Simulation summary

Compound  Space group  Case  Theory  Remark  Result
pyrite-type FeTe2  -  (001) slab, film thickness 6.2 Å  HISS  doubtful: this k-mesh is coarse for a metal  electron affinity 3.88 eV
Ca8As5S  I-4  -  r2SCAN meta-GGA  -  lattice constant a 8.853 Å; lattice constant c 8.914 Å
Ga1 Ni1 Y1  Pnma, orthorhombic  neutral antisite nickel on the yttrium sublattice, 24-site supercell, all Δμ = 0 relative to the elemental phases  DFT-LDA  doubtful: it includes the strain energy of another functional's geometry  formation energy 3.00 eV
Al10 Cu1 Pt1 W4  I4/mmm, tetragonal  -  GGA-PBEsol  -  elastic constant C33 303.3 GPa; elastic constant C44 98.76 GPa; Poisson's ratio (Hill average) 0.261
Ca1 Pd1 Zn11  P-1, triclinic  aluminum on the zinc site (next to 1 Ca, 1 Pd and 12 Zn), 1 of 22 replaced  GGA-PBEsol  -  density of states within about 0.4 eV of the Fermi level 0.317 states/eV per atom
Ag1 In1 S3 Ti1  Cmcm, orthorhombic  (010) slab, film thickness 7.6 Å  r²SCAN+D3(BJ)-ATM  -  surface energy 0.58 J/m²
Pd1 Pt1 Se1 Te3  P3m1, trigonal  2D sheet, 1L nanosheet  rVV10  -  formation energy -0.19 eV per atom
Ag1 Ge1 Sc1  P-6m2, hexagonal  (11-20) slab, film thickness 4.3 Å  r2SCAN meta-GGA  -  calculated band gap 0.00 eV
Ag3 Au4 Bi1  Pmma, orthorhombic  lithium on the gold site (site 1 of 2), 1 of 16 replaced  GGA-PBEsol  -  density of states within about 0.4 eV of the Fermi level 0.278 states/eV per atom
As5 Ga5 In2 P2  Imm2, orthorhombic  -  HSE06 hybrid DFT  -  calculated widest gap near the Fermi level 1.192 eV; calculated gap between filled and empty levels 1.192 eV
Al1 F5 V1  Immm, orthorhombic  (001) slab, film thickness 3.8 Å  PBEsol+U  -  net magnetic moment 0.43 μB per atom
Na2Mn3Cl8  R-3m  O substituting for Cl (3-fold site), 1 in 16  HLE17  -  net spin moment of the cell 28.98 μB; largest spin moment on one atom 4.607 μB
Cs2AuMnBr6  I4/mmm  -  GGA-PBEsol  -  elastic constant C33 39.13 GPa; elastic constant C44 5.87 GPa; largest spin moment on one atom 3.751 μB; Poisson's ratio (Hill average) 0.279; longitudinal speed of sound in a polycrystal 2.183 km/s; transverse speed of sound in a polycrystal 1.209 km/s
Hg3Se2Cl2  I213  Bi substituting for Se, 1 in 8  r2SCAN meta-GGA  -  net spin moment of the cell 0.997 μB; largest spin moment on one atom 0.192 μB
Cu2 Ge1 Hg1 S1 Se3  Cm, monoclinic  (010) slab, film thickness 4.0 Å  GGA-PBEsol  -  electron affinity 4.50 eV
RuNi8  I4/mmm  -  PET-OMat-S (machine-learned potential)  -  lowest optical phonon at the zone centre (negative if imaginary) 164.3 cm⁻¹
Co1 O6 Pt1 Sr2  I4/m, tetragonal  (100) slab, film thickness 10.5 Å  GGA-PBEsol  -  surface energy 1.00 J/m²
Y2RhPt5  Pbam  neutral Pt vacancy (site 2 of 3), 32-atom cell  MS-PBEl  -  density of states within about 0.4 eV of the Fermi level 0.737 states/eV per atom
Al1 Pd2 Sc1 Sr1  I-4m2, tetragonal  -  r²SCAN+SOC  -  density of states within about 0.4 eV of the Fermi level 0.672 states/eV per atom
MgPt2Al  P4/mmm  (110) surface, 8.2 Å film  HSE12s+SOC  doubtful: it includes the strain energy of another functional's geometry  surface energy 1.58 J/m²
Ge1 O8 Zr3  I-42m, tetragonal  hafnium on the zirconium site (8-fold site), 1 of 6 replaced  DD-RSH-CAM  -  calculated widest gap near the Fermi level 6.756 eV; calculated gap between filled and empty levels 6.756 eV
Al1 Ga2 P3  C2, monoclinic  (100) slab, film thickness 5.8 Å  HSE06@PBE  -  calculated smallest direct gap 1.210 eV
Cr1 Pt4 V3  I4/mmm, tetragonal  -  RPA@PBEsol  doubtful: it includes the strain energy of another functional's geometry  energy of mixing from VPt and CrPt in the P4/mmm structure 1.965 meV/atom
P1 Pd2  Fm-3m, cubic  (111) slab, film thickness 16.3 Å  AM05  -  density of states within about 0.2 eV of the Fermi level 0.608 states/eV per atom
Y5NiPb3  P63/mcm  neutral Ni vacancy, 36-atom cell, from the pure elements  PET-OMat-S (machine-learned potential)  -  formation energy 0.14 eV
cubic ScF3  -  -  GGA-PBEsol  -  elastic constant C13 84.97 GPa; elastic constant C33 120.4 GPa
MgMn2P2O8F2  P-1  Si substituting for P, 1 in 4  HSE06 hybrid DFT  -  calculated widest gap near the Fermi level 2.713 eV; calculated gap between filled and empty levels 2.713 eV; net spin moment of the cell 1 μB; largest spin moment on one atom 3.454 μB
Nb6 Pt1 W1  I4/mmm, tetragonal  (100) slab, film thickness 11.4 Å  SOGGA  doubtful: it includes the strain energy of another functional's geometry  surface energy 2.69 J/m²
Mo3 S6 Se2 V1  P3m1, trigonal  neutral antisite sulfur on the selenium sublattice (site 1 of 2), supercell size: 36 atoms  HISS  -  net spin moment of the cell 3.123 μB; largest spin moment on one atom 1.191 μB
Ge6 Ir4 La1  I-42m, tetragonal  (001) slab, film thickness 13.4 Å  GGA-PBEsol  -  work function 4.88 eV
Au1 Cu4 La1  F-43m, cubic  cadmium on the gold site, 1 of 4 replaced  DFT-LDA  -  density of states within about 0.4 eV of the Fermi level 0.446 states/eV per atom
Ag1 K1 Mg1 Se2  P2/c, monoclinic  -  GGA-PBEsol  doubtful  longitudinal speed of sound in a polycrystal 2.492 km/s; transverse speed of sound in a polycrystal 1.105 km/s; elastic Debye temperature 124.1 K